Simulation summary

| crystal | system | theory | remark | result |
|---|---|---|---|---|
| NiAl(110) (clean surface) | Ga atom (in C4H10Ga; bonded to 2 C, and to 2 Ni and Al of the surface) of reacted GaEt3 (split into C4H10Ga (on Al and Ni) and C2H5 (on Al and Ni)), surface coverage 1.08 nm⁻² | r2SCAN on r2SCAN+rVV10 geometries | other products may be lower | Ga Bader charge (ground state) 0.73 e; q_Bader(Ga) with the core hole (hole charge included) 0.64 e; ΔN_Bader of the adsorbate (core-hole state minus ground state, overestimates charge transfer) 1.00 |
| BBr(a) → B(a) + Br(a) dissociation step on the Mo(111) facet | - | harmonic transition-state theory on rev-vdW-DF2 | this method missed its lab check on barriers; no saddle, as the path falls straight to the products; a reactant or product has no intact minimum | base-10 logarithm of the per-site reverse rate constant in s⁻¹ at 300 °C and unit coverages -13.6 |
| isolated neutral La–Ir atom pair | lowest state found, impact parameter b = 0, vs. Ecm | scalar-relativistic LDA | not checked against measurements; lacks spin-orbit coupling, which matters here | classical turning point at 1 eV 1.674 Å; classical turning point at 3 eV 1.646 Å; classical turning point at 10 eV 1.567 Å; classical turning point at 30 eV 1.432 Å; classical turning point at 100 eV 1.223 Å; classical turning point at 300 eV 1.008 Å |
| DEA reaction of an isolated Ta(SH) molecule yielding Ta⁻ and neutral SH | - | ωB97M-V//ωB97X-D3(BJ) | not checked against measurements; a ground state's spin is unsure; an atom's spin-orbit lowering may be too small | 0 K thermochemical threshold energy 3.41 eV |
| NaCl-type LaTe | DFT-r2SCAN optimised crystal structure | r2SCAN with spin–orbit coupling | without dispersion, so weakly bound layers or chains may lie too far apart | Fermi velocity averaged over the Fermi surface 7.13 ×10⁵ m/s |
| amorphous InGaZnO4 of low density (4.75 g/cm³) | O atom (bonded to 3 Ga and 1 Zn at 1.93 to 2.10 Å), defect-free, quenched sample 2 | DFT (r2SCAN) | such values missed their lab check; a learned potential made the glass; the sign means little, as η is near 1 | ¹⁷O quadrupolar coupling constant C_Q -1.60 MHz; EFG asymmetry parameter η 0.91 |
| CH2C(OH)CHCO(a) → CH2C(O)CHCO(a) + H(a) on the Rh(111) facet | - | RPBE//rev-vdW-DF2 | not checked against measurements | reaction energy for separately adsorbed reactants and products -0.15 eV |
| amorphous In-Ga oxide (In:Ga = 1:2) | Ga atom (neighbours O at 1.91, 1.92, 1.94, 1.95 and 1.99 Å; nearest metal Ga at 2.92 Å; 2.41 Å from the defect) at interstitial H (charge +1; as a hydroxyl; nearest metals Ga at 2.4 Å, Ga at 2.4 Å, Ga at 2.7 Å, Ga at 2.8 Å and Ga at 3.0 Å) | HSE06 ΔSCF on r2SCAN geometries | not checked against measurements; a learned potential made the glass; includes a lasting rearrangement of the glass; without the cell's charged background, about 0.2 eV higher per unit of positive charge | Ga 2p XPS binding energy shift vs. the mean over Ga atoms in the defect-free film -0.17 eV |
| five-coordinate site of α-AlF3(01-12) | reaction AlBr2* + F* → Al vacancy + AlFBr2(g) at a top Al atom (originally bonded to 5 F), 1.92 nm² supercell | HSE06-D3(BJ)//r2SCAN+rVV10 | not checked against measurements; a state may be metastable | E_des(etch product) 4.08 eV |
| amorphous InZnO_x (In/Zn = 1/3) | In atom (bonded to 5 O; 3.58 Å from the defect) at an O vacancy holding one H (charge -1; as H on metal; the missing O was bonded to 1 In and 3 Zn; nearest metals Zn at 1.5 Å, Zn at 1.7 Å, Zn at 1.8 Å, Zn at 2.6 Å and Zn at 2.9 Å) | DFT (r2SCAN) | such values missed their lab check, which had only other elements; a learned potential made the glass; metals trap two of the electrons, and in HSE06 such forms are almost never as stable as charge +1 | QCC C_Q for In-115 -116 MHz; EFG asymmetry parameter η 0.48 |
| Nb(OH)2 + OH dissociation channel of the isolated Nb(OH)3 molecule | - | B2GP-PLYP-D3(BJ)//ωB97X-D3(BJ) | not checked against measurements; a ground state's spin is unsure | BDE at 0 K 4.53 eV |
| low-cristobalite SiO2 (101) facet carrying trimethylsilyloxy groups at 2.4/nm² and OH at 2.4/nm² | Si atom (in C3H9Si; bonded to 3 C, and to O of the surface) of the adsorbed product of the step O-H* + SiMe3(NMe2) → O-SiMe3* + HNMe2, surface coverage 0.61 nm⁻² | r2SCAN ΔSCF on r2SCAN+rVV10 geometries | its lab check passed, but had no case like this; one of several forms of this termination; the product may have lower forms | BE(Si 2p3/2) relative to E_vac of the surface prior to adsorption (single-line experimental calibration) 105.68 eV; silicon 2p3/2 core-electron binding energy shift (ΔCEBE) from the same level in the substrate -2.16 eV; initial-state component of the Si 2p3/2 binding energy shift with respect to the substrate line -1.80 eV; relaxation contribution to the Si 2p3/2 chemical shift with respect to the substrate peak -0.36 eV |
| Ga-substituted wurtzite Al0.75Sc0.25N (16.7% cation-site substitution) | (0001) film, biaxial strain ε = +2%, one Al28Sc12Ga8N48 quasirandom cell, no domain walls | DFT-PBEsol | not checked against measurements | elastic stiffness C11 286 GPa; elastic stiffness C12 127 GPa; elastic stiffness C13 120 GPa; elastic stiffness C33 192 GPa; elastic stiffness C44 103 GPa |
| amorphous InGaO_x (In/Ga = 3/1) | O atom (bonded to 4 In; 2.70 Å from the defect) at an O vacancy (charge +2; the missing O was bonded to 3 In; nearest metals In at 2.3 Å, In at 2.5 Å, In at 2.6 Å, In at 2.6 Å and Ga at 3.5 Å) | LAK on r2SCAN geometries | such values missed their lab check; a learned potential made the glass | ¹⁷O quadrupolar coupling constant C_Q 3.99 MHz |
| amorphous form of In2O3 | O atom (neighbours In at 2.08 Å (which has 5 O), In at 2.14 Å (5 O), In at 2.23 Å (5 O), In at 2.26 Å (6 O)), pristine, quenched model 3, 1 eV broadening, energies calibrated against the measured ZnO peak | r2SCAN with half a core hole | such values missed their lab check; a learned potential made the glass | leading-edge position of the O K-edge XAS at σ_abs = 0.25 Mb 531.53 eV; normalized first moment of the O K-edge XAS spectrum over 528–548 eV 538.40 eV; O K-edge XAS peak position (1st of 3 peaks) 533.4 eV; hν at the 2nd of 3 O K-edge absorption maxima 540.2 eV; photon energy at the 3rd of 3 O K-edge absorption maxima 546.2 eV |
| reaction Al(CH3CH(CH2)CH3)3Br* + TiBr3* → Al(CH3CH(CH2)CH3)2Br* + Ti(CH3CH(CH2)CH3)Br3* on Al-terminated γ-TiAl(110) | - | harmonic transition-state theory on RPBE//rev-vdW-DF2 | may include the slab's own magnetism | log10 of the forward rate constant in s⁻¹ at 200 °C, per site at unit coverages -0.9; log10 of the forward rate constant in s⁻¹ at 300 °C, per site at unit coverages 1.3; log10 of the forward rate constant in s⁻¹ at 400 °C, per site at unit coverages 2.9 |